With r2SCAN+rVV10 with independent particles and r2SCAN+rVV10's gap, where absorption reaches 1 per μm, we obtain for hexagonal SrNb2WSe6 (space group #174) (remark: by direct transitions alone, 0.18 eV above the indirect gap) a photon energy at which absorption reaches 1 per μm of 1.33 eV.
Calculations on Tc3As7 (space group Cmcm) with r2SCAN yield a density of 7.99 g/cm³, an energy above competing phases of 253 meV/atom, a cohesive energy of 3.89 eV/atom and a states at Fermi level of 0.56 per eV per atom.
Calculations on orthorhombic GaOF (space group #33) with r2SCAN+D4 yield a density of 5.77 g/cm³ and an energy above competing phases of 59 meV/atom.
With r2SCAN+rVV10, we obtain for hexagonal La2Th3Sn3B (space group #193) an energy of formation of -0.70 eV/atom.